## monoclinic Zr4HfAlN6 in C2/m
HSE06 results
calculated band gap: 0.00 eV

## rhombohedral Y4PdAu2Zn in R-3m, uniaxial strain ε = +2% along [11-20]
r2SCAN+SOC results
calculated band gap: 0.00 eV